non-crystalline In–Ga–Zn oxide with [In]:[Ga]:[Zn] = 4:1:1, H atom (of a hydroxyl; nearest O at 0.967 and 2.47 Å; its O has In at 2.20 Å (which has 6 O), In at 2.21 Å (6 O), In at 2.38 Å (5 O)) at interstitial H (charge +1; as a hydroxyl; nearest metals In at 2.6 Å, In at 2.7 Å, In at 2.7 Å, In at 3.0 Å and In at 3.1 Å); r2SCAN (remark: such values missed their lab check, which had only other elements; a learned potential made the glass); ²H QCC (C_Q) 0.300 MHz; quadrupolar asymmetry 0.03
clean monoclinic HfO2(001) slab, C atom (bonded to 2 F and C) of intact adsorbed hexafluorobutadiene, adsorption density 0.95 nm⁻²; HSE06 ΔSCF on r²SCAN+rVV10 geometries (remark: not checked against measurements; the surface is metastable, as it has a lower form; at best metastable, as a reacted form is lower; a bond of the surface opens); C 1s core-level shift with respect to C bound to 2 F and another C in gaseous C4F6 -0.66 eV
clean amorphous Al2O3 surface, N atom (bonded to H and 2 C, and to Al of the surface) of intact adsorbed HNMe2, adsorption density 0.90 nm⁻²; PBEsol ΔSCF on r²SCAN+rVV10 geometries (remark: not checked against measurements; one small patch, and a learned potential made the glass); N 1s XPS binding-energy shift relative to N bonded to H and 2 C in HNMe2 vapour 1.89 eV
monoclinic ZrO2 [P21/c], C on O's site next to Nb on Zr's site, charge -1, on the O site with 4 Zr at 2.15 to 2.27 Å, atom: C with 1 Nb at 1.93 Å and 3 Zr at 2.20 to 2.28 Å, part of the defect; HSE06 ΔSCF on r²SCAN geometries (remark: such values missed their lab check); C 1s core-level binding energy shift relative to interstitial C in charge state +4 -11.61 eV
GB diffusion of Th in the Σ5 (310)[001] symmetric tilt GB of fcc Ir; RPBE (remark: the same calculation in r2SCAN missed its lab check); migration energy of the substitutional thorium–iridium vacancy complex along [001] 3.12 eV; migration energy of the substitutional thorium–iridium vacancy complex along [1-30] 2.90 eV; energy barrier for Th interstitial or interstitialcy migration along [001] 3.08 eV; energy barrier for Th interstitial or interstitialcy migration along [1-30] 3.32 eV
diamond (carbon), (C_i + S_C) complex, charge +2, atom: S with 5 C at 1.67 to 1.76 Å, part of the defect; r²SCAN ΔSCF (remark: such values missed their lab check, which had only other elements; one k-point can split like atoms by about 0.3 eV); S 2p core-level shift with respect to S_C in the +2 charge state -0.94 eV; initial-state contribution to the S 2p core-level shift relative to substitutional S on the C site in charge state +2 -0.90 eV; S 2p XPS shift due to final-state effects (referenced to sulfur substituting for carbon in the +2 charge state) -0.04 eV
S_O defect near the amorphous HfO2/1L MoS2 interface, 1.4 Å into the amorphous HfO2 from interface 2, at a site bonded to 3 Hf, Fermi level at the VBM of monolayer MoS2, against orthorhombic S8 and O2 molecules; r²SCAN+rVV10 (remark: one site in one model; a nearby site is lower; a lower state of another sort isn't counted; includes a wider rearrangement of the stack; not checked against measurements); defect formation energy in charge state +3 -0.03 eV
boron nitride (BN), primary knock-on boron atom, h-BN structure, bonded to 3 N, 192-atom cell, 0 K, r2SCAN+rVV10 lattice parameters, PKA direction [0.37 -1 0.63 0.62] in four-index notation, 58° off-bond, 0.6 Å impact parameter on the N atom 4.1 Å ahead, individual trajectory, recoil energy 39.1 eV; HSE06 on r²SCAN geometries (remark: not checked against measurements; run without spin, though a magnetic state lies lower); E_stored (relaxed defect configuration) 17.10 eV
amorphous Ga-Zn mixed oxide with a molar Ga-to-Zn ratio of 5:1, Ga atom (bonded to 4 O; 3.70 Å from the defect) at an O vacancy holding one H (charge +1; as H on metal; the missing O was bonded to 3 Ga; nearest metals Ga at 1.8 Å, Ga at 2.3 Å, Ga at 3.1 Å, Zn at 3.1 Å and Ga at 3.5 Å); LAK on r²SCAN geometries (remark: such values missed their lab check; a learned potential made the glass); ⁷¹Ga quadrupole coupling C_Q (eQV_zz/h) -18.4 MHz
gas-phase reaction WF4I2 + HI → WF3I3 + HF; r²SCAN-D4//ωB97X-D3(BJ) (remark: the same calculation in ωB97M-V missed its lab check on activation energies); H(TS) − H(separated reactants) at 298 K on the singlet (S = 0) surface 116.3 kJ mol⁻¹
a-HfO2 on a-In3GaZn2O8, O vacancy with added 2 H (charge +2; 1.3 Å into the amorphous In3GaZn2O8 from the interface; nearest its centre are In at 0.5 Å, O at 1.8 Å and O at 1.9 Å) in a stack; PBEsol on HSE06 geometries (remark: atoms' shifts narrowly missed their lab check; one small model of the interface); defect-induced O 1s BE shift in the initial-state approximation (one atom, 6.4 Å from the defect center) 0.29 eV
tantalum nitride (Ta4N3) [I4/mmm], W_Ta center, NaCl-type lattice with ordered vacancies, most favourable of the nonequivalent sites; optB86b-vdW on r²SCAN geometries (remark: not checked against measurements); solution energy of W relative to bulk W and bulk Ta 1.36 eV